## orthorhombic caesium molybdate
an optimally tuned hybrid with spin-orbit coupling results
calculated band gap: 7.84 eV

## B2NiO6Pt (space group R-3)
GGA-PBE results
density: 6.63 g/cm³
energy above competing phases: 38 meV/atom
cohesive energy: 5.61 eV/atom

## LaVO4 (space group P6422)
r²SCAN results
density: 3.93 g/cm³
cohesive energy: 6.55 eV/atom

## Cl5KSn2 (space group I4/mcm)
HSE results
calculated least direct gap: 3.84 eV
calculated band gap with spin-orbit coupling: 3.68 eV